DFT results

Formula  Symmetry  Method  k_film(248 nm)  Real part of the film's complex refractive index at 248 nm
Mn4Nb2O9  P-3c1  r²SCAN with the gap of HSE06, with independent particles  0.56  2.06
Mn4Sb2O9  P-3c1  r²SCAN with the gap of HSE06, with independent particles  0.13  2.22
Ni2Mn3O8  Pmn21  r²SCAN+U with the gap of HSE06, with independent particles  1.41  2.90
double perovskite barium manganese tungstate  -  r²SCAN+U with the gap of HSE06, with independent particles  0.47  2.89
Sc6ZnTe2  P-62m  r²SCAN, with independent particles  1.98  2.31
Ta2MnB2  P4/mbm  r²SCAN+rVV10, with independent particles  2.45  2.46
beta-manganese monoboride  -  r²SCAN, with independent particles  2.27  2.36
Nd2Mn3Sb4S12  P-1  r²SCAN with the gap of HSE06, with independent particles  2.21  2.95
FeCoAl4  P4/mmm  r²SCAN, with independent particles  3.13  2.50
SrPd3Ga2  P6/mmm  r²SCAN, with independent particles  1.62  1.64
Ti4WIr3  I4/mmm  r²SCAN, with independent particles  3.41  2.23
VOs  Pm-3m  r²SCAN, with independent particles  3.77  1.73
Th2Pd2In  P4/mbm  r²SCAN, with independent particles  2.27  2.17
NpPu6O12  R-3  r²SCAN, with independent particles  0.52  2.47
PbBiVO5  C2/m  r²SCAN with the gap of HSE06, with independent particles  0.69  3.03
NaCuNiSnO4  P2/m  r²SCAN with the gap of HSE06, with independent particles  0.91  2.47
Y3Sb2Te  Immm  r²SCAN+rVV10, with independent particles  2.17  2.28
iron triantimonide skutterudite  -  r²SCAN, with independent particles  2.97  1.48
BaAg2Sn2  I4/mmm  r²SCAN+rVV10, with independent particles  2.07  1.58
testibiopalladite (PdSbTe)  -  r²SCAN+rVV10, with independent particles  2.05  1.40
SrAg2Sn2  I4/mmm  r²SCAN+rVV10, with independent particles  2.16  1.31
Ti2ZnIn  P4/mmm  r²SCAN, with independent particles  2.28  2.55
TbCo4B  P6/mmm  r²SCAN, with independent particles  1.98  1.71
Ca2Pd2Bi  Immm  r²SCAN, with independent particles  1.99  1.55
MnPt12In3  Im-3m  r²SCAN, with independent particles  1.89  1.69
Sc3Hf5N8  R-3m  r²SCAN, with independent particles  0.82  2.58
cubic perovskite SrFeO3  Pm-3m  r²SCAN, with independent particles  0.43  1.36
Pr3Pd4Ge4  Immm  r²SCAN, with independent particles  2.04  2.01
Ca4Ru6O19  I23  r²SCAN with the gap of HSE06, with independent particles  0.96  1.96
Sc7ZrN8  Fm-3m  r²SCAN, with independent particles  1.10  2.60
scandium monogermanide (ScGe)  Cmcm  r²SCAN, with independent particles  2.56  2.26
Dy2Fe14Al3  R-3m  r²SCAN, with independent particles  1.91  1.44